Calculations on B on C's site next to a vacancy of C in C (Fd-3m) (charge -1, spin 1, about C3v symmetry, nucleus: C with 3 C at 1.50 to 1.51 Å, with the most spin, mean of 3 alike) with r2SCAN on HSE06 geometries (remark: in a test radical the isotropic part was over 25% off the all-electron value) yield an A_iso(¹³C) of 149 MHz and a b(¹³C) (where A∥ = a + 2b) of 30.1 MHz. With PBEsol on HSE06 geometries, we obtain for a C vacancy in 4H-SiC (4H polytype, charge -1, spin 1/2, on the quasi-cubic site of C, about Cs symmetry, nucleus: C with 4 Si at 1.87 to 1.95 Å, 3.54 Å from the atom with the most spin, mean of 2 alike) an A_iso(¹³C) of 18.9 MHz, a b(¹³C) (where A∥ = a + 2b) of 3.25 MHz and a net spin within the atom's Voronoi cell of 0.032 electrons. Calculations on C on O's site next to Si on Hf's site in monoclinic HfO2 (P21/c) (charge +1, spin 1/2, on the O site with 4 Hf at a mean 2.20 Å, about C1 symmetry, nucleus: C with 1 O at 1.44 Å, 1 Si at 1.85 Å and 2 Hf at 2.37 to 2.75 Å, part of the defect and with the most spin) with PBEsol on HSE06 geometries (remark: this charge is never the stable one) yield an A_iso(¹³C) of 78.9 MHz, a b(¹³C) (where A∥ = a + 2b) of 62.9 MHz and a net spin within the atom's Voronoi cell of 0.677 electrons. With HSE06 hybrid DFT, we obtain for the Co interstitial complexed with a substitutional C atom in Si (charge 0, spin 1/2, about C2v symmetry, nucleus: C with 4 Si at 1.97 to 1.99 Å, part of the defect, 3.12 Å from the atom with the most spin) an A_iso(¹³C) of -49.1 MHz, a b(¹³C) (where A∥ = a + 2b) of 0.60 MHz, a net spin within the atom's Voronoi cell of -0.028 electrons, a s-orbital spin population in the atom's PAW sphere of -0.007 electrons and a spin-up minus spin-down p occupation in the atom's PAW sphere of -0.011 electrons.